Compound	System	Functional	Remark	Result
rearranged form of bare β-Ga2O3(010), after replacing 0.7 O per nm² by 2 Cl each	reaction O(surface) + 2 HCl(g) → 2 Cl(surface) + H2O(g), 1.37 nm² cell	r²SCAN+rVV10	not checked against measurements; a rebuilt layer, which a real surface needn't reach	coverage-averaged reaction energy, 0 → this coverage -3.03 eV
wz-ZnO with a cation-site Ca concentration of 25%	(0001) film at -3% biaxial strain, one quasi-random Zn36Ca12O48 cell	r²SCAN+rVV10	-	average volume per cation 25.08 Å^3; c/a 1.658; mean internal coordinate u 0.3739; average in-plane stress (positive = tensile, negative = compressive) -4.2 GPa
metal-insulator-metal stack of monoclinic (010) HfO₂ with (001) TiN electrodes	N atom (bonded to 6 Ti at 2.02 to 2.16 Å; 3.4 Å from the defect's centre; 2.1 Å into the electrode from the electrode's outer plane) at interstitial H (3.1 Å into the electrode from the electrode's outer plane) in a stack	PBEsol ΔSCF on r²SCAN geometries	atoms' shifts narrowly missed their lab check; one small model of the interface; the stack has a lower, rebuilt form	N 1s core-level binding energy referenced to E_F and calibrated against one experimental peak 397.44 eV; ΔE_B(N 1s) relative to the electrode-interior average without the defect 0.18 eV; initial-state part of ΔE_B(N 1s) w.r.t. the mean E_B of interior electrode sites with the defect absent 0.12 eV; N 1s final-state shift vs. the mean peak position in the electrode interior in the absence of the defect 0.06 eV
CF₃C(O)CCO* → CC(CF₃)O* + CO* on Ir(211)	-	rev-vdW-DF2	-	d(C–C) at the saddle point for the bond being cleaved 1.97 angstrom; TS imaginary mode frequency with a frozen slab (absolute value) 471 cm-1; net Bader charge of the adsorbate at the transition state -0.76 e; ZPE difference between transition state and initial state -0.08 eV
wurtzite Al₀.₆₇Sc₀.₃₃N:Ge with 18.8% cation-site substitution and 6.25% of cation sites vacant for charge compensation	stress-free, one quasi-random Al20Sc16Ge9N48 cell	r2SCAN meta-GGA	-	κ_⊥ (static, perpendicular to c, fixed strain) 10.19; static dielectric constant along c at fixed strain 15.78
M-phase (P21/c) HfO₂ (1̄01) film with 8 layers of metal ions and vacuum on both sides	with 3 NH3 taken up on each face per 35 Å² cell	PBEsol on r²SCAN+rVV10 geometries	not checked against measurements	γ_surf (mean of both faces, relative to the crystal and free NH3 at 0 K) 0.22 J/m^2; excess energy over the bulk monoclinic (P21/c) polymorph and free NH₃ molecules at 0 K 58.8 meV per cation; [E(slab + n NH₃) − E(bare slab) − n E(NH₃)]/n -0.923 eV
amorphous MoO₃ with 4.1 OH/nm² (model of the native oxide on Mo)	reaction O-H* + HfCl4 → O-HfCl3* + HCl, 1.46 nm² cell	HSE06-D3(BJ)//r²SCAN+rVV10	r2SCAN+rVV10 missed its lab check on barriers; one patch of a glass that a learned potential made	E_a from the adsorbed state 0.59 eV; ΔE_TS (vs. separated reactants) -0.51 eV
alpha-cristobalite SiO₂ (101) surface carrying 4.9 × 10¹⁴ single silanols/cm²	band of the Si-O stretch of OH bonded to Hf and Si (mixed with the motion of the slab's own bonds; one mode per cell) at the reacting site before the step Hf-O-H* + SiCl4 → Hf-O-SiCl3* + HCl (earlier: HfCl4 binds at O-H and loses Cl as HCl, then H2O replaces the grafted group's Cl with OH, releasing HCl (three times)), 1.6 nm² cell	r²SCAN+rVV10	not checked against measurements	infrared intensity I_⊥ (per cell, field perpendicular to the surface plane) 33 km/mol